Simulation summary

When Fe₂PdAl₃ (#164) is calculated with HSE06 hybrid DFT (remark: doubtful: the cells may be in different spin or electronic states, so their differences needn't come from the stated change), the energy of mixing ΔE_mix (reference states: FeAl and PdAl, both in space group Pm-3m) is 129.3 meV atom⁻¹.